Simulation summary

Compound & Case & Theory & Remark & E$_{TS}$(covered) − E$_{TS}$(clean), both relative to the gas phase [eV] \\
\hline
reaction CH$_{3}$CH$_{2}$OH* → CH$_{2}$CH$_{2}$OH* + H* on Ru(0001) precovered with 1.3 COD per nm² & 1.59 nm² cell, cod: 1,5-cyclooctadiene & r2SCAN+rVV10//rev-vdW-DF2 & the same calculation in rev-vdW-DF2 missed its lab check on clean surfaces' barriers; it binds differently on the clean surface; the clean surface's cell may differ in width & 0.27 \\
SiCl$_{4}$(ads) → SiCl$_{3}$(ads) + Cl(ads) on TaSi$_{2}$(10$\bar{1}$2) (Si termination, F precoverage 15.7 nm⁻²) & periodic surface cell of 1.53 square nanometres & r2SCAN+rVV10//rev-vdW-DF2 & the same calculation in rev-vdW-DF2 missed its lab check on clean surfaces' barriers; the layer has a lower arrangement that the search missed; the barrier may be far too high, as the path may not begin at the reactant's lowest pose; the surface itself rearranges; counts from the reactant's rearranged layer; the top may be too high, as its layer is in a higher form than the reactant's; the search may have missed a lower arrangement of the layer; may include a further rebuilding of the surface; it binds differently on the clean surface & 1.61 \\